InNiSe3Ti (P21/m) by DFT (r2SCAN) -> formation energy -0.80 eV per atom
Cl7InK2Mg2 (I4/mmm) by r²SCAN+rVV10 -> formation energy -2.05 eV per atom
Bi2Cu2O2TeS (P4mm) by DFT (r2SCAN) -> formation energy -0.68 eV per atom
GaLaPd2Si (P4/nmm) by DFT (r2SCAN) -> formation energy -0.93 eV per atom
O6Sr2TaZr (C2/m) by DFT (r2SCAN) -> formation energy -3.35 eV per atom
PmRhTe (F-43m) by DFT (r2SCAN) -> formation energy -1.25 eV per atom
CrKSSe (R3m) by DFT (r2SCAN) -> formation energy -1.19 eV per atom
Co2GaIr2Ti2Zn (P-4m2) by DFT (r2SCAN) -> formation energy -0.65 eV per atom
F6GdRb3 (C2/m) by DFT (r2SCAN) -> formation energy -3.50 eV per atom
CaMg30MnO32 (P4/mmm) by r²SCAN+U -> formation energy -3.00 eV per atom
Cl6InMgV (C2) by r²SCAN+U+rVV10 -> formation energy -1.58 eV per atom
ClFOSr2 (C2/m) by DFT (r2SCAN) -> formation energy -3.28 eV per atom
CsSrPuCl6 (P-31c) by r²SCAN+rVV10 -> formation energy -2.57 eV per atom
Cl6KRbV (C2) by r²SCAN+U+rVV10 -> formation energy -1.67 eV per atom
Tl2DyGaI6 (R3) by r²SCAN+rVV10 -> formation energy -0.96 eV per atom
Ag4La3Si4 (Immm) by DFT (r2SCAN) -> formation energy -0.53 eV per atom
NbV2Si6 (C222) by DFT (r2SCAN) -> formation energy -0.46 eV per atom
Au3Ge (I4/mmm) by DFT (r2SCAN) -> formation energy 0.14 eV per atom
LaAg2In (P63/mmc) by DFT (r2SCAN) -> formation energy -0.38 eV per atom
V6GaP (Pm-3) by DFT (r2SCAN) -> formation energy -0.46 eV per atom
AsCuPd6 (I4/mmm) by DFT (r2SCAN) -> formation energy -0.18 eV per atom
BiIn8Mg2 (P4/mmm) by DFT (r2SCAN) -> formation energy -0.02 eV per atom
MgNiGa6 (R-3m) by DFT (r2SCAN) -> formation energy -0.07 eV per atom
Au3Ca2P (Pmm2) by DFT (r2SCAN) -> formation energy -0.82 eV per atom
CrIn5Rh6 (Cmmm) by DFT (r2SCAN) -> formation energy -0.46 eV per atom
AgTe (C2/m) by r²SCAN+rVV10 -> formation energy -0.03 eV per atom
Cl2HY (P63/mmc) by r²SCAN+rVV10 -> formation energy -2.11 eV per atom
Li3Sn4Zn2 (P63/mmc) by DFT (r2SCAN) -> formation energy -0.28 eV per atom
C2Cs2O6Zn (R-3m) by r²SCAN+rVV10 -> formation energy -1.72 eV per atom
Br5Fr2Tl3 (C2/m) by r²SCAN+rVV10 -> formation energy -1.31 eV per atom
IrMgNbRh (F-43m) by DFT (r2SCAN) -> formation energy -0.56 eV per atom
InTeCl (P21/c) by r²SCAN+rVV10 -> formation energy -0.88 eV per atom